DFT results

Formula, Symmetry, Case, Method, Remark, "Ga 2p ΔBE (initial state, defective minus perfect crystal, 3-atom average at 3.1 Å from the defect center) [eV]", "Ga 2p ΔBE (initial state, defective minus perfect crystal, 6-atom average at 3.2 Å from the defect center) [eV]", "Ga 2p ΔBE (initial state, defective minus perfect crystal, 3-atom average at 3.3 Å from the defect center) [eV]", "Ga 2p initial-state CLS (binding-energy scale, perfect-crystal reference) of one atom at a distance of 5.0 Å from the defect centre [eV]"
wurtzite GaN, P63mc, "Tc on Ga's site, charge 0", r2SCAN meta-GGA, "such values missed their lab check, which had only other elements", 0.00, 0.01, -0.08, 0.09